Formula & Symmetry & System & Method & E$_{g}$ (r2SCAN+U+V) [eV] \\
\hline
trigonal F6 Mo1 Rb2 & #164 & element: Mo & r2SCAN+U+V (U and V by linear response) & 2.77 \\
cubic CrNiKF$_{6}$ & No. 216 & element: Ni & r2SCAN+U+V (U and V by linear response) & 6.11 \\
trigonal RuMnLiBr$_{6}$ & No. 149 & element: Ru & r2SCAN+U+V (U and V by linear response) & 2.73 \\
rhombohedral Co$_{2}$F$_{3}$ & No. 167 & element: Co & r2SCAN+U+V (U and V by linear response) & 1.08 \\
tetragonal NiCuF$_{4}$ & No. 109 & element: Cu & r2SCAN+U+V (U and V by linear response) & 4.61 \\
Cs2AgHgCl6 & I4/mmm & element: Ag & r2SCAN+U+V (U and V by linear response) & 0.55 \\
Mn2TaAs2F3 & Cm & element: Mn & r2SCAN+U+V (U and V by linear response) & 0.94 \\
orthorhombic Cu$_{2}$BiTlO$_{4}$ & No. 44 & element: Cu & r2SCAN+U+V (U and V by linear response) & 1.98 \\
tetragonal MoClF$_{2}$ & No. 141 & element: Mo & r2SCAN+U+V (U and V by linear response) & 4.43 \\
monoclinic FeCoF$_{6}$ & No. 10 & element: Co & r2SCAN+U+V (U and V by linear response) & 4.18 \\
FeB2O3F2 & P2/c & element: Fe & r2SCAN+U+V (U and V by linear response) & 5.73 \\
rhombohedral ordered W$_{0.5}$Mo$_{0.5}$Cl$_{3}$ & No. 155 & element: Mo & r2SCAN+U+V (U and V by linear response) & 3.24 \\